At the r²SCAN+rVV10 level, W(110) with adsorbed TaCl5 and no other surface species or termination layer (coverage 0.88 per nm², intact) (remark: partly dissociated, with a bond stretched by over 18%; at best metastable, as a reacted form is lower in r2SCAN+rVV10) shows a shortest interfacial Ta-W bond, adsorbate Ta to substrate W of 2.58 Å, a shortest interfacial Cl-W bond, adsorbate Cl to substrate W of 2.52 Å and a largest Ta-Cl bond length change upon adsorption of 0.546 Å.